Simulation summary

[vdW-DF-cx] VMoC2 (R-3m), (10-10)-oriented surface, thickness t = 3.5 Å: workfunction = 4.25 eV